{"compound": "Ta3B2", "space_group": "P4/mbm", "system": "Ca substituting for Ta (12-fold site), 1 in 18", "method": "r2SCAN", "density of states within about 0.4 eV of the Fermi level [states/eV per atom]": 0.332}